{"formula": "CuZnGaSe3", "sg": "C2221", "xc": "r²SCAN+rVV10 with the gap of HSE06, with independent particles", "Im(ñ) of the film at 365 nm": 0.90, "Re(ñ) of the film at 365 nm": 2.88}
{"formula": "Nb₄FeSi", "sg": "#124", "xc": "r²SCAN", "largest site-resolved magnetic moment [Bohr magnetons]": 1.86, "spontaneous magnetization [T]": 0.00, "absolute value of the spin polarization at EF [%]": 0.00, "energy by which FM order is favored over the best competing order [meV per magnetic atom]": -19}
{"formula": "La2ZnNiO6", "sg": "R-3", "case": "compare: mixture", "xc": "LDA", "band gap calculated within the local density approximation [eV]": 1.00}
{"formula": "YCu₂ScTe₄", "sg": "#10", "xc": "HSE06", "volume [Å³/atom]": 27.6}
{"formula": "VCo", "sg": "Fd-3m", "case": "(110) surface", "xc": "r²SCAN", "electron work function [eV]": 4.64}
{"formula": "Hf₆PtC₄", "sg": "#63", "xc": "HSE06", "ΔHf [eV atom⁻¹]": -1.03}
{"formula": "Zr₃Cu₂Tl₂", "sg": "#65", "xc": "r²SCAN", "theoretical VBM–CBM gap [eV]": 0.00}
{"formula": "Ca₃Hf₂O₇", "sg": "#36", "case": "temperature: 300, grain: 20, mass of: Hf, mass: 118.7", "xc": "Boltzmann equation in r²SCAN, with Hf's mass set to 118.7", "r2SCAN Boltzmann-transport lattice thermal conductivity κ_lat at 300 K, averaged over x, y and z, with the mass of one element artificially changed [W/m-K]": 3.98, "lattice thermal conductivity along the most conductive direction at 300 K (BTE, r2SCAN, atomic mass of one element changed) [W/m-K]": 4.29, "lattice thermal conductivity along the least conductive direction at 300 K (BTE, r2SCAN, one element's atomic mass modified) [W/m-K]": 3.51, "ratio of maximum to minimum directional lattice thermal conductivity at 300 K from the Boltzmann transport equation with r2SCAN and an altered atomic mass for one element": 1.22, "direction-averaged κL at 300 K without isotope scattering (r2SCAN phonon BTE, modified atomic mass for one element) [W/m-K]": 3.99, "mean relative phonon linewidth at 300 K (BTE, r2SCAN, one element's mass changed) [%]": 2.20}
{"formula": "NbCu2", "sg": "P6/mmm", "case": "pair: Cu Nb", "xc": "a learned potential", "lowest energy to swap two atoms with a machine-learned force field (MLFF-optimized cells, not reoptimized by DFT) [eV]": 2.36, "lowest alternative site-ordering energy with the crystal as zero, by MLIP on cells optimised with the MLIP and not DFT (smallest cells, or any cell when clearly below zero) [meV per atom]": 132}
{"formula": "CaLaCrTiO₆", "sg": "#7", "xc": "r²SCAN", "largest site-resolved magnetic moment [Bohr magnetons]": 2.33, "spontaneous magnetization [T]": 0.00, "energy by which FM order is favored over the best competing order [meV per magnetic atom]": -18}
{"formula": "spinel ZnGa2O4", "sg": "Fd-3m", "case": "(100) surface", "xc": "r²SCAN", "remark": "may be polar", "γ_surf [J/m2]": 1.89}
{"formula": "TlNbCl₆", "sg": "#15", "xc": "r²SCAN+rVV10", "calculated density [g/cm³]": 4.12, "energy relative to the most stable decomposition products [meV per atom]": -45, "cohesive energy [eV atom⁻¹]": 3.66}
{"formula": "Li₂SnSe₃", "sg": "#9", "xc": "HSE06", "lattice contribution to the thermal conductivity at 300 K, maximum over all directions (Boltzmann transport, HSE06) [W/m-K]": 4.06, "increase in lattice thermal conductivity on isotopic purification at 300 K (HSE06) [%]": 2.1}
{"formula": "Mg₆SiO₈", "sg": "#225", "case": "(210) facet", "xc": "r²SCAN", "γ_surf [J/m2]": 1.70}
{"formula": "Fe3Si", "sg": "Pm-3n", "xc": "r²SCAN", "largest site-resolved magnetic moment [Bohr magnetons]": 2.64, "spontaneous magnetization [T]": 1.91, "absolute value of the spin polarization at EF [%]": 12, "energy by which FM order is favored over the best competing order [meV per magnetic atom]": 175, "measured": "Fe3Si (DO3, Fm-3m): ordered moment = 2.3 μB (for Fe, B site, neutron diffraction); Fe3Si (Fm-3m): saturation magnetisation = 1.24 T"}
{"formula": "In₂Sb₄S₉", "sg": "#165", "case": "(0001) facet", "xc": "r²SCAN+rVV10", "IP [eV]": 4.88}
{"formula": "GaCrO₃", "sg": "#12", "case": "(201̄) facet", "xc": "r²SCAN", "γ_surf [J/m2]": 1.06}
{"formula": "Sc2Zr2O7", "sg": "Fd-3m", "xc": "DD-r²SCANH with spin-orbit coupling", "theoretical VBM–CBM gap [eV]": 3.95}
{"formula": "TiSn₉O₂₀", "sg": "#12", "xc": "HSE06", "magnetic moment per atom [Bohr magnetons per atom]": 0.00}
{"formula": "CuZn₃InS₅", "sg": "#20", "xc": "r²SCANh, of the electrons alone, at long wavelengths", "birefringence magnitude": 0.017, "index of refraction": 2.406}
{"formula": "CaRh₂O₄", "sg": "#62", "xc": "r²SCAN0", "ΔHf [eV atom⁻¹]": -1.82}
{"formula": "La₆CoSn₂", "sg": "#38", "xc": "r²SCAN", "compression modulus [GPa]": 45}
{"formula": "ScCoSi", "sg": "#62", "xc": "r²SCAN", "ΔHf [eV atom⁻¹]": -0.78}
{"formula": "Ca₃Au₂Ge₃", "sg": "#63", "xc": "r²SCAN", "volume [Å³/atom]": 22.1}
{"formula": "PtCuGa4", "sg": "P4/mmm", "xc": "r²SCAN", "minimum over directions of the r2SCAN phonon-limited resistivity ρ at 300 K [uOhm cm]": 10.40, "resistivity anisotropy ρ_max/ρ_min (r2SCAN)": 1.07, "ρph(77 K) from Ziman's formula with r2SCAN [uOhm cm]": 2.03, "temperature coefficient of the phonon-limited resistivity at 300 K in r2SCAN [% per K]": 0.350, "Drude mean free time of electrons at 300 K from the r2SCAN functional [fs]": 7.7, "plasma energy ħω_p (r2SCAN) [eV]": 7.72}
{"formula": "B1 ZnS", "xc": "r²SCAN", "calculated density [g/cm³]": 4.99, "energy relative to the most stable decomposition products [meV per atom]": 311, "cohesive energy [eV atom⁻¹]": 2.88, "measured": "ZnS (phase not stated): density = 4.087 g/cm³ (298 K); ZnS (zinc blende, F-43m): cohesive energy = 609 kJ/mol"}
{"formula": "GdZnGa", "sg": "#194", "xc": "r²SCAN", "theoretical VBM–CBM gap [eV]": 0.00}
{"formula": "TiNb4Mo3", "sg": "P4/mmm", "xc": "r²SCAN", "rigidity modulus [GPa]": 33, "Young's modulus (Y) [GPa]": 93}
{"formula": "MgCrVO₄", "sg": "#74", "xc": "HSE06, on the structure from r²SCAN+U", "ion-clamped dielectric constant": 4.06}
{"formula": "chalcopyrite LiInTe2", "sg": "I-42d", "xc": "an independent-particle absorption spectrum (r²SCAN+rVV10, shifted to HSE06's gap)", "photon energy at which the absorption coefficient reaches 1 μm⁻¹ [eV]": 2.39, "zero-frequency birefringence at the independent-particle level": 0.006, "polarization-dependent absorption edge shift [eV]": 0.08, "static refractive index in the independent-particle approximation": 2.56, "high-frequency dielectric constant ε∞ in the independent-particle approximation": 6.56, "maximum theoretical power conversion efficiency (PCE) of a solar absorber layer 50 nm thick [%]": 7.7}
{"formula": "Ag₆(TeO₆)(O₂)", "sg": "#148", "xc": "r²SCAN", "calculated density [g/cm³]": 7.20, "energy relative to the most stable decomposition products [meV per atom]": 42, "cohesive energy [eV atom⁻¹]": 3.19}
{"formula": "UIrAl", "sg": "P-62m", "xc": "Meep, on r²SCAN", "wire-grid polarizer extinction ratio at 193 nm [dB]": 21.8, "wire-grid transmittance T at λ = 193 nm [%]": 32}